Simulation summary

orthorhombic Ga3Rh2Ca3 (space group Pnma), V_Ga^0 defect, Ga-rich chemical potential, lattice site 4c, frac. coords. [0.36, 0.25, 0.58] by DFT-r2SCAN => unrelaxed formation energy 2.21 eV, change of net moment 0.0 μB
tetragonal BeZn4S5 (space group I-4m2), V_Be^0 defect, Be-rich growth conditions by DFT-r2SCAN => unrelaxed formation energy 4.94 eV
Ni3B (space group Pnma), neutral B vacancy, B-rich by DFT-r2SCAN => unrelaxed formation energy 2.07 eV, change of net moment 0.0 μB
monoclinic NbEu3O6 (space group P21/c), V_Eu^0 defect, Wyckoff 2a, (x, y, z) = (0, 0, 0), Eu-rich chemical potentials by DFT-r2SCAN => unrelaxed formation energy 6.06 eV, change of net moment -9 μB
BiZn2VO6 (space group P-1), neutral O vacancy, site 2i at 0.14 0.66 0.62, O-rich by DFT-r2SCAN => unrelaxed formation energy 4.51 eV, change of net moment 0.0 μB
Y2CdGe2 (space group P4/mbm), neutral Ge vacancy, Ge-rich by DFT-r2SCAN => unrelaxed formation energy 2.05 eV
orthorhombic Zr3GeO (space group Cmcm), V_Zr^0 defect, 8f position, fractional coordinates 0, 0.36, 0.05, zirconium-rich environment by DFT-r2SCAN => unrelaxed formation energy 2.72 eV, change of net moment 0.0 μB
tetragonal InCuSr2O3S (space group P4/nmm), V_S^0 defect, S-rich growth conditions by DFT-r2SCAN (remark: Another defect let the crystal relax to a form that is 3 meV per atom lower, so the crystal is unstable at 0 K, and these numbers are for the undistorted form) => unrelaxed formation energy 3.82 eV, change of net moment 0.0 μB